Simulation summary

Crystal  Symmetry  Functional  Volume per atom [Å³/atom]
Ru7Al3 intermetallic  C2/m, #12  r²SCAN  13.6